AgPbF6 (#2)
functional: MACE-MPA-0 (machine-learned potential)
lowest ω_opt(Γ) (< 0 if imaginary): 73.71 1/cm

chalcopyrite zinc tin antimonide
functional: PBE0
theoretical lowest direct bandgap: 1.015 eV
measured: band gap 0.4 eV (chalcopyrite)

HfTe2 (P-3m1), at 1 GPa
functional: r²SCAN+D3(BJ)
lattice parameter a: 3.943 Å
c: 6.618 Å
mass density: 8.082 g/cm3
⟨dNN⟩: 2.870 Å
measured: HfTe2 (1T, P-3m1) at ambient pressure: a = 3.95, c = 6.69 Å

Sc4Au3Tl (#166), at 3 GPa
functional: HSE
volume: 20 Å3/atom

Ni2In-type barium fluoride
functional: LAK
remark: doubtful: it includes the strain energy of another functional's geometry
total energy relative to the CaF₂-type structure: 92.05 meV/atom

NbCu4 (#87)
functional: HSE
E_f: 0.2 eV atom⁻¹

WZrS2Se2 (#156), (0001) in-plane biaxial strain of +0.8%
functional: BEEF-vdW
density of states within about 0.2 eV of the Fermi energy: 0.294 states/eV per atom
E_strain: 1.616 meV/atom
mean biaxial stress (tension positive): 1.427 GPa

Rb3SbSe4 (#217)
functional: BEEF-vdW
harmonic average of the effective mass of holes over crystal directions: 1.763 m_e
C11: 25.62 GPa
C12: 4.46 GPa
C44: -1.29 GPa

ordered WSe0.5S0.5Te (#1)
functional: rVV10
bulk modulus B0: 43 GPa

AtI3 (#36)
functional: PET-MAD-S 1.6+D3(BJ) (machine-learned potential)
remark: without LO-TO splitting
highest optical phonon frequency at Γ: 163 1/cm

AuPbBi (#216)
functional: r²SCAN
remark: without LO-TO splitting
highest optical phonon frequency at Γ: 80 1/cm

ordered Ta1.5Nb0.5TiC3 (#156)
functional: PET-OMAD-S (machine-learned potential)
Hill-averaged shear modulus GH: 158.9 GPa
polycrystalline Young's modulus (Hill): 399.1 GPa
C11: 474.6 GPa
C12: 152.0 GPa
C13: 189.2 GPa
C33: 436.3 GPa

ordered In0.5Ga0.5Sb0.25As0.75 (#99)
functional: GGA-PBEsol
remark: doubtful: the cell and its end members may not have kept one structure
InGaSb2–InGaAs2 mixing energy (P4/nmm endmembers as reference): 1.828 meV/atom

NiAs-type IrSb, +1.2% strain applied along the [1-100] axis
functional: GGA-PBEsol
mean transverse normal strain: -0.448 %

GdRu2 (#227)
functional: PBEsol+U
remark: not the ground state
total magnetic moment per atom: 0.0 Bohr magnetons per atom
measured: GdRu2 (MgZn2 type, P63/mmc): saturation moment per atom 2.1 μB (0 K)

BaRuCoAs2 (#119)
functional: BEEF-vdW
E_f: -0.6 eV atom⁻¹

Sr2SeH2 (#139), [110]–[001] shear strain: +6.75%
functional: r²SCAN+D3(BJ)
E_strain: 5.905 meV/atom
shear stress τ: 1.456 GPa

ordered Sr0.5Ca0.5O (#141), +1.5% strain applied along the [110] axis
functional: r²SCAN
lowest ω_opt(Γ) (< 0 if imaginary): 139.1 1/cm
relative permittivity εr (electronic contribution, averaged over directions): 3.522
long-wavelength index of refraction (isotropic average): 1.877

MgWO4 (magnesium tungstate) (#14)
functional: r²SCAN+rVV10
E_f: -2.5 eV atom⁻¹
measured: MgWO4 (monoclinic, P2/c): formation enthalpy -1535 kJ/mol (298 K)

Pb5SiC2 (#160)
functional: DFT-LDA
E_f: 0.9 eV atom⁻¹

BaAl2O4 (barium aluminate) (#40)
functional: DFT-LDA
relative permittivity εr (electronic contribution, averaged over directions): 3.057
long-wavelength index of refraction (isotropic average): 1.748
measured: BaAl2O4 (P63): refractive index 1.683 (at 589 nm)

MgAg2SiTe4 (#121), (100) in-plane biaxial strain of -2%
functional: r²SCAN
volume: 31 Å3/atom

BaGa (R-3m), -3% uniaxial strain along [11-20]
functional: GGA-PBEsol
volume: 37 Å3/atom

KNa2P (Pmmn)
functional: r²SCAN0
theoretical band gap: 1.8 eV